ZnAt2 in I-42d, tetragonal, point defect O_i[0], 30-atom simulation cell by HSE06 → maximum displacement of a host atom from its unrelaxed position 1.720 angstrom
RuTiK2O6 in Fm-3m, cubic, point defect B_i[0], 40-atom simulation cell by r2SCAN → maximum displacement of a host atom from its unrelaxed position 0.698 angstrom
Y3Pd2 in R-3, neutral H interstitial, 30-atom cell by r2SCAN → maximum displacement of a host atom from its unrelaxed position 0.014 angstrom
Ga3Pt3Sc in R-3, rhombohedral, point defect Pt_i[0], 28-atom simulation cell by r2SCAN → maximum displacement of a host atom from its unrelaxed position 0.196 angstrom
Pt2Se3 in C2/m, monoclinic, point defect Se_i[0], 30-atom simulation cell by r²SCAN+D3(BJ) → maximum displacement of a host atom from its unrelaxed position 0.734 angstrom
Zn2RhTi3 in P4mm, tetragonal, point defect C_i[0], 24-atom simulation cell by r2SCAN → maximum displacement of a host atom from its unrelaxed position 0.316 angstrom
ZnPd5P in P4/mmm, tetragonal, point defect Pd_i[0], 28-atom simulation cell by r2SCAN → maximum displacement of a host atom from its unrelaxed position 0.155 angstrom
HgCd4MgTe6 in Cm, monoclinic, point defect Mg_i[0], 36-atom simulation cell by r2SCAN → maximum displacement of a host atom from its unrelaxed position 2.765 angstrom
AlLiFr2F6 in P-3m1, trigonal, point defect Ar_i[0], 30-atom simulation cell by HSE06 → maximum displacement of a host atom from its unrelaxed position 0.800 angstrom
CuZr4C2N in R-3m, rhombohedral, point defect N_C[0], 32-atom simulation cell by r2SCAN (remark: doubtful: the cells may differ in a second way, such as a distortion that only some of them made, so their differences needn't come from the stated change) → maximum displacement of a host atom from its unrelaxed position 0.315 angstrom
PtSnHfSe6 in Cm, monoclinic, point defect H_i[0], 27-atom simulation cell by r²SCAN+D3(BJ) → maximum displacement of a host atom from its unrelaxed position 0.319 angstrom
Co3Cr in P6_3/mmc, hexagonal, point defect H_i[0], 24-atom simulation cell by PBEsol (remark: doubtful) → maximum displacement of a host atom from its unrelaxed position 0.080 angstrom
Sn3ZrS7Se in P1, triclinic, point defect Se_i[0], 24-atom simulation cell by rVV10 → maximum displacement of a host atom from its unrelaxed position 1.284 angstrom
MnFe8Pt2Pd in Pm, neutral N interstitial, 24-atom cell by PBEsol (remark: not the ground state) → maximum displacement of a host atom from its unrelaxed position 0.136 angstrom
CaSb3 in C2/m, monoclinic, point defect O_i[0], 32-atom simulation cell by r2SCAN (remark: doubtful: the cells may differ in a second way, such as a distortion that only some of them made, so their differences needn't come from the stated change) → maximum displacement of a host atom from its unrelaxed position 0.627 angstrom
CsTe2O6 in Fd-3m, neutral Xe interstitial, 36-atom cell by r2SCAN → maximum displacement of a host atom from its unrelaxed position 2.285 angstrom
SnCdCu2S3Se in Cm, monoclinic, point defect S_i[0], 32-atom simulation cell by r2SCAN → maximum displacement of a host atom from its unrelaxed position 0.911 angstrom
Ni5MnP in P4/mmm, tetragonal, point defect Ni_i[0], 28-atom simulation cell by r2SCAN (remark: doubtful) → maximum displacement of a host atom from its unrelaxed position 0.113 angstrom
Ti2CF2 in P-3m1, trigonal, point defect F_i[0], 35-atom simulation cell by r²SCAN+D3(BJ) → maximum displacement of a host atom from its unrelaxed position 2.085 angstrom
Cu6Pt in I4/mmm, tetragonal, point defect C_i[0], 35-atom simulation cell by r2SCAN → maximum displacement of a host atom from its unrelaxed position 0.198 angstrom
MoW3Se2Te6 in P3m1, trigonal, point defect He_i[0], 36-atom simulation cell by r²SCAN+rVV10 → maximum displacement of a host atom from its unrelaxed position 0.251 angstrom
InIr2O6 in P-31m, trigonal, point defect He_i[0], 27-atom simulation cell by r2SCAN → maximum displacement of a host atom from its unrelaxed position 0.057 angstrom
Ga2In2S3Se in R3m, rhombohedral, point defect O_i[0], 32-atom simulation cell by r²SCAN+D3(BJ) → maximum displacement of a host atom from its unrelaxed position 0.392 angstrom
Mg2Ru2P in C2/m, neutral H interstitial, 30-atom cell by r2SCAN → maximum displacement of a host atom from its unrelaxed position 0.117 angstrom
MoAs in P3m1, trigonal, point defect Mo_i[0], 36-atom simulation cell by r2SCAN → maximum displacement of a host atom from its unrelaxed position 0.313 angstrom
Cu4Ca3Si2 in C2/m, monoclinic, point defect Si_i[0], 27-atom simulation cell by r2SCAN → maximum displacement of a host atom from its unrelaxed position 0.551 angstrom
RbHS in R3m, rhombohedral, point defect S_i[0], 36-atom simulation cell by PBEsol → maximum displacement of a host atom from its unrelaxed position 1.201 angstrom
Ca2RhPd3Ge4 in P-4m2, neutral Rh interstitial, 40-atom cell by r2SCAN → maximum displacement of a host atom from its unrelaxed position 0.405 angstrom
ZnCuIrY3Mg3 in P3, trigonal, point defect C_i[0], 27-atom simulation cell by r2SCAN → maximum displacement of a host atom from its unrelaxed position 0.271 angstrom
AlGa3Y4 in Pmm2, orthorhombic, point defect Al_i[0], 32-atom simulation cell by r2SCAN (remark: doubtful: a label or description may not fit the structure that was computed) → maximum displacement of a host atom from its unrelaxed position 2.735 angstrom
GaBPSb in Cm, monoclinic, point defect V_B[0] (site 3 of 3), 24-atom simulation cell by r2SCAN → maximum displacement of a host atom from its unrelaxed position 0.317 angstrom
Al7P2As5 in I-4m2, neutral P interstitial, 70-atom cell by HSE06 → maximum displacement of a host atom from its unrelaxed position 0.923 angstrom